DFT results

Calculations on the neutral vacancy (VTe) in t-tellurium (27-atom cell) with DFT (PBE) yield a calculated energy separation between the highest filled and lowest empty states of 0.000 eV.
Calculations on N substituting for P (site 3 of 3) in In4P3As in Pm (1 in 12) with optB86b-vdW yield a calculated energy separation between the highest filled and lowest empty states of 0.000 eV.
Calculations on a neutral boron vacancy (VB) in boron phosphide (BP) in P63/mmc (48-atom cell) with hybrid DFT (HSE06) yield a calculated energy separation between the highest filled and lowest empty states of 0.044 eV, a M_tot per cell of 3 μB and a largest on-site spin moment of 0.339 μB.
With DFT (r2SCAN), we obtain for a neutral molybdenum vacancy (VMo) in molybdenite (molybdenum disulphide) in P63/mmc (24-atom cell) a calculated energy separation between the highest filled and lowest empty states of 0.000 eV.
Calculations on Y3Sc4InN8 in Pmmm with DFT (PBEsol) yield a calculated energy separation between the highest filled and lowest empty states of 0.183 eV.
With rev-vdW-DF2, we obtain for Co substituting for Si (next to 4 Ge) in SiGe in Amm2 (under -1.2% of biaxial strain in the (100) plane ({110} on the underlying cubic axes), 1 in 16) (remark: doubtful: the moment doesn't fit the electron count, so bands are partly filled on this k-mesh) a calculated energy separation between the highest filled and lowest empty states of 0.000 eV.
Calculations on a neutral phosphorus interstitial (P(i)) in Ga3Al3P5As in P1 (24-atom cell) with DFT (PBE) yield a calculated energy separation between the highest filled and lowest empty states of 0.000 eV.
With DFT (LDA), we obtain for a cadmium atom occupying an indium lattice site (CdIn) in indium monotelluride (InTe) in P63/mmc (1 in 16) a calculated energy separation between the highest filled and lowest empty states of 0.000 eV.
With PBE+rVV10L, we obtain for a tin atom occupying an aluminum lattice site (SnAl) (site 3 of 4) in Al4TeSeS2 in P3m1 (1 in 16) a calculated energy separation between the highest filled and lowest empty states of 0.000 eV.
With optB88-vdW, we obtain for HgGeSb2Te5 in P3m1 a calculated energy separation between the highest filled and lowest empty states of 0.000 eV.
With DFT (PBE), we obtain for a neutral gallium vacancy (VGa) (next to 1 As and 3 Sb) in Ga3Al2As2Sb3 in Cm (30-atom cell) a calculated energy separation between the highest filled and lowest empty states of 0.000 eV.
With DFT (LDA), we obtain for a neutral Se vacancy (site 1 of 3) in Sn4Ge2Se3Te3 in Pm (24-atom cell) a calculated energy separation between the highest filled and lowest empty states of 0.000 eV.